- SrLaBiS in R3m: SevenNet-0 (machine-learned potential) bulk modulus 46 GPa
- PbGe8Si3 in #156, under 1 GPa pressure: r2SCAN volume 23 Å³/atom
- TiPt2In in #123: LDA (remark: doubtful: it relaxed to a cell whose proportions differ from the given one's by over 8%) density of states within about 0.2 eV of the Fermi level 0.522 states/eV per atom, mean Fermi velocity 3.804 10⁵ m/s
- Cd2HgMgS4 in #160: r2SCAN volume 25 Å³/atom
- Nb3Zn in Pm-3n: HSE06 calculated band gap 0.0 eV
- Sn3Ge2CPb2 in #160: PBEsol volume 29 Å³/atom
- TiV5Sb2 in #115: SG4 density of states within about 0.2 eV of the Fermi level 1.138 states/eV per atom
- Ti4TaPd3 in P4/mmm: WC (remark: doubtful: it includes the strain energy of another functional's geometry) formation energy -0.4 eV/atom
- WCo8 in #139: HSE06 net magnetic moment 1.7 μB/atom
- Y2Sc2InN5 in #71: optB86b-vdW (remark: doubtful: it includes the strain energy of another functional's geometry) formation energy -1.6 eV/atom
- CdHgS2 in #26: r2SCAN lowest optical phonon at the zone centre (negative if imaginary) 22.27 cm⁻¹
- Cd2HgZn3Te6 in #156: optB86b-vdW calculated band gap 0.3 eV
- W2IrNi in #25: HISS density of states within about 0.2 eV of the Fermi level 0.439 states/eV per atom, mean Fermi velocity 5.879 10⁵ m/s
- Mg3ZnO4 in #156: PBEsol volume 12 Å³/atom
- ScAlN2 in #123, ε_biax = +0.8% in the (001) plane: PBEsol lowest optical phonon at the zone centre (negative if imaginary) 171.1 cm⁻¹
- Si7C in Amm2: PBEsol lowest optical phonon at the zone centre (negative if imaginary) 82.96 cm⁻¹